{"formula": "Sr₂Pt₄GaAl₃", "sg": "P-4m2", "case": "neutral platinum antisite on the aluminum site (Pt_Al) (4-fold site), 30-atom cell", "xc": "r²SCAN+D3(BJ)-ATM", "density of states within about 0.4 eV of the Fermi level [states/eV per atom]": 0.418}
{"formula": "FeCuAl", "sg": "P4/nmm", "xc": "PET-OMat-S (machine-learned potential)", "remark": "without LO-TO splitting", "highest zone-center phonon [cm⁻¹]": 316}
{"formula": "InGa₃PAs₃", "sg": "P3m1", "case": "tellurium dopant on a phosphorus site (Te_P), 1 in 4", "xc": "r²SCAN+SOC", "remark": "doubtful: it includes the strain energy of another functional's geometry", "substitution energy [eV]": 0.79}
{"formula": "Au", "sg": "Im-3m", "case": "Be substituting for Au, 1 in 32", "xc": "PET-OMat-S (machine-learned potential)", "substitution energy [eV]": 0.18}
{"formula": "HfNb4N5", "sg": "I4/m", "case": "(100) surface, 14.1 Å film", "xc": "HISS", "remark": "doubtful: it includes the strain energy of another functional's geometry", "surface energy [J/m²]": 1.93}
{"formula": "ZrNb₄Mn₅", "sg": "P4/mmm", "xc": "MACE-MPA-0 (machine-learned potential)", "formation energy [eV per atom]": -0.14}
{"formula": "La₂Ni₂Ga", "sg": "C2/c", "case": "(100) slab, 13.6 Å film", "xc": "HSE12", "remark": "doubtful: it includes the strain energy of another functional's geometry", "surface energy [J/m²]": 0.82}
{"formula": "KScIn₂Br₆", "sg": "R3", "case": "lead dopant on an indium site (Pb_In) (site 2 of 2), 1 in 6", "xc": "AM05", "net spin moment of the cell [μB]": 1, "largest spin moment on one atom [μB]": 0.463}
{"formula": "RbKSr₂Bi₂", "sg": "P4mm", "xc": "PBEsol", "electron effective mass [electron masses]": 0.15}
{"formula": "La₂Ru₃Co", "sg": "R-3m", "xc": "PBEsol", "density of states within about 0.4 eV of the Fermi level [states/eV per atom]": 1.351, "spin polarisation near the Fermi level [%]": -23.44, "largest spin moment on one atom [μB]": 0.869}
{"formula": "Ti2IrRhNi2Al2", "sg": "P-4m2", "case": "Nb substituting for Ti, 1 in 8", "xc": "BEEF-vdW", "substitution energy [eV]": 1.05}
{"formula": "CoIrAl6", "sg": "Cm", "xc": "PBEsol", "density of states within about 0.4 eV of the Fermi level [states/eV per atom]": 0.584, "spin polarisation near the Fermi level [%]": -21.37, "largest spin moment on one atom [μB]": 1.133}
{"formula": "Heusler TiCo2Al", "sg": "Fm-3m", "case": "Mo substituting for Co, 1 in 16", "xc": "PBEsol", "substitution energy [eV]": 1.38}
{"formula": "ScSb₃S₆", "sg": "P2₁/m", "case": "indium dopant on a scandium site (In_Sc), 1 in 4", "xc": "HSE06+D3(BJ)", "remark": "doubtful: it includes the strain energy of another functional's geometry", "substitution energy [eV]": 4.48}
{"formula": "TaCl₄", "sg": "C2/m", "case": "niobium dopant on a tantalum site (Nb_Ta), 1 in 12", "xc": "r²SCAN+D3(BJ)", "lattice constant a [Å]": 11.83, "lattice constant b [Å]": 6.765, "lattice constant c [Å]": 8.202, "mean distance from the doped site to its 6 nearest neighbours [Å]": 2.430, "change in volume per atom [%]": -0.007}
{"formula": "Tl₂Au₄S₃", "sg": "Pmmn", "case": "neutral sulfur antisite on the gold site (S_Au) (site 1 of 2), 36-atom cell", "xc": "r2SCAN", "net spin moment of the cell [μB]": 1, "largest spin moment on one atom [μB]": 0.242}
{"formula": "Rh₄Co₅", "sg": "I4/mmm", "case": "(100) slab, 7.7 Å film", "xc": "rMS-RPBEl", "remark": "doubtful: it includes the strain energy of another functional's geometry", "surface energy [J/m²]": 2.32}
{"formula": "TiNbMo₂Al₁₂", "sg": "I4/mmm", "case": "neutral interstitial nitrogen (Nᵢ), 32-atom cell", "xc": "revTPSS", "density of states within about 0.4 eV of the Fermi level [states/eV per atom]": 0.327}
{"formula": "ZrNbN", "sg": "P4/nmm", "xc": "r2SCAN", "volume [Å³ per atom]": 14.5}
{"formula": "Au3Ag2CuIn2", "sg": "Cm", "xc": "r2SCAN", "lowest optical phonon at the zone centre (negative if imaginary) [cm⁻¹]": 22.08}
{"formula": "In₂TiFCl₄", "sg": "P4/mmm", "xc": "PBEsol", "density of states within about 0.4 eV of the Fermi level [states/eV per atom]": 0.379, "spin polarisation near the Fermi level [%]": 97.78, "largest spin moment on one atom [μB]": 0.873}
{"formula": "LaAu₃Ge", "sg": "Cm", "case": "(010) slab, 9.7 Å film", "xc": "HSE06", "theoretical band gap [eV]": 0.00}
{"formula": "Na3AlAs2", "sg": "Ibam", "case": "P substituting for As, 1 in 16", "xc": "DD-r²SCANH", "theoretical widest gap near the Fermi level [eV]": 2.199, "theoretical gap between filled and empty levels [eV]": 2.199}
{"formula": "BaSr₂Zn", "case": "(110) slab, about 8 Å thick (on the ordered crystal's own axes)", "xc": "N12", "work function [eV]": 2.28}
{"formula": "Mn₂GeO₄", "case": "(010) slab, about 14 Å thick, with Mg for the outermost Mn", "xc": "PBEsol+DMFT", "largest lasting moment of a d shell in the paramagnet [μB]": 4.835, "largest instantaneous moment of a d shell [μB]": 4.852}
{"formula": "AgCu4In", "sg": "F-43m", "case": "neutral In-on-Cu antisite, 24-atom cell", "xc": "rMS-RPBEl", "density of states within about 0.4 eV of the Fermi level [states/eV per atom]": 0.341}
{"formula": "YZr₄Ru₅", "sg": "P4/mmm", "case": "(110) slab, 9.2 Å film", "xc": "r²SCAN+SOC", "work function [eV]": 4.10}
{"formula": "TaCo₅", "sg": "Cmmm", "xc": "r²SCAN+rVV10", "theoretical band gap [eV]": 0.00}
{"formula": "NiO", "sg": "R-3m", "xc": "PBEsol+SOC", "largest spin moment on one atom [μB]": 1.258, "largest orbital moment on one atom, in size [μB]": 0.123, "measured": "ordered moment = 1.8 μB (NaCl type, rhombohedrally distorted, for Ni)"}
{"formula": "Fe₃Ir₈", "sg": "C2/m", "case": "(100) slab, 12.2 Å film", "xc": "r2SCAN", "magnetic moment [μB per atom]": 0.92}
{"formula": "Ru2PtGa3", "case": "(010) film, about 13 Å thick ({110} on the underlying cubic axes)", "xc": "LDA", "work function [eV]": 5.05}
{"formula": "Mg2SeTe", "sg": "P3m1", "xc": "PBEsol", "theoretical smallest direct gap [eV]": 1.714}